Simulation summary

At the r²SCAN+U+rVV10 level, Cr9Si2O15(CH3)2(BO3) (space group P-1) shows a bulk modulus B of 34 GPa.
According to r²SCAN+rVV10, YGeS (space group P4/nmm) has a bulk modulus B of 89 GPa.